PBEsol predicts that tetragonal Fe2B [I4/mcm] has a μ_0M (PBEsol) of 1.56 T.